{"compound": "schafarzikite-type MnSb2O4", "method": "r²SCAN+U", "bulk elastic modulus [GPa]": 47}
{"compound": "beta-silicon carbide", "system": "interstitial phosphorus", "method": "the study of a defect in DD-RSH-CAM (with r²SCAN's lattice and size correction)", "DD-RSH-CAM donor transition level below the conduction band minimum [eV]": 0.50, "DD-RSH-CAM energy separation between the deepest defect level and the nearer of the VBM and CBM [eV]": 1.02}
{"compound": "NiSnO3", "space_group": "R-3", "method": "r²SCAN+U", "ρ [g/cc]": 6.71, "ΔE vs. competing phases [meV per atom]": 52}
{"compound": "Bi2Mo3O12", "space_group": "P21/c", "experiment": "density = 6.26 g/cm³ (single crystal)", "method": "r²SCAN", "ρ [g/cc]": 6.21, "ΔE vs. competing phases [meV per atom]": -3, "cohesive energy per atom [eV atom⁻¹]": 5.18}
{"compound": "ZnGa2S4", "space_group": "P-42m", "method": "the study of doping limits (r²SCAN+rVV10, against HSE06's band edges)", "depth of the n-type pinning level below the bottom of the conduction band [eV]": 0.55, "p-type dopability limit above the valence band edge [eV]": 1.12}
{"compound": "Mg2CdO3", "space_group": "P-3m1", "method": "r²SCAN+rVV10", "enthalpy of formation [eV atom⁻¹]": -2.42}
{"compound": "Tl2CdTe2", "space_group": "P21/c", "method": "an optimally tuned hybrid with spin-orbit coupling", "computed band gap [eV]": 1.32}
{"compound": "Hg2NiTeO6", "space_group": "R-3", "method": "r²SCAN", "enthalpy of formation [eV atom⁻¹]": -0.82}
{"compound": "Pd8InSb2", "space_group": "C2/m", "system": "(1 1 2) face", "method": "r²SCAN", "work function [eV]": 4.75}
{"compound": "K3TeF7", "space_group": "Cm", "method": "r²SCAN+rVV10", "bulk elastic modulus [GPa]": 29}
{"compound": "Hf4CN2", "space_group": "C2/m", "method": "r²SCAN", "net magnetic moment μ [Bohr magnetons per atom]": 0.00}
{"compound": "Mg5Al2", "space_group": "Ibam", "method": "r²SCAN", "modulus of elasticity in shear [GPa]": 25, "Young's modulus [GPa]": 64}